Computed values

According to HISS, the Fe-Pb compound FePb₂ in Fmmm has a volume of 23.8 Å³/atom.
At the SevenNet-0+D3(BJ) (machine-learned potential) level, Sn₃GeS₂Se₆ in P3m1 (+2.4% uniaxial strain parallel to [11̄00]) shows a volume of 24.2 Å³/atom.
According to DFT (PBEsol), the Dy-Ti-Co compound DyTi₂Co₂ in Fmmm has a volume of 16.3 Å³/atom.
At the PET-MAD-S 1.6 (machine-learned potential) level, SrLaAg2Sb2 in P-3m1 shows a volume of 27.8 Å³/atom.
At the MACE-MPA-0+D3(BJ) (machine-learned potential) level, Al₄CSO₃ in Cmc2₁ shows a volume of 13.3 Å³/atom.
According to hybrid DFT (HSE06), lanthanum iron carbide (LaFe₂C₂) in I4/mmm has a volume of 12.2 Å³/atom.
At the vdW-DF level, InGaSSe2 in Cc shows a volume of 29.2 Å³/atom.
According to N12, SnCdCu₂SeTe₃ in Cm (+3% uniaxial strain parallel to [010]) has a volume of 28.7 Å³/atom.